bixbyite In2O3 [Ia-3], N on O's site next to Zn on In's site, charge +3, spin 1/2, on the In site with 6 O at a mean 2.19 Å, about C1 symmetry, nucleus: In with 6 O at 2.11 to 2.29 Å, 3.1 Å from the atom with the most spin | r²SCAN on HSE06 geometries | quadrupolar coupling constant CQ of ¹¹⁵In: 195 MHz | Voronoi spin population of the atom: 0.008 electrons